DFT results

## BaCaPd2Al4 [Amm2]
DFT-r2SCAN results
reflectance (450 nm): 45 %
reflectance (550 nm): 43 %
reflectance (633 nm): 51 %
reflectance (650 nm): 54 %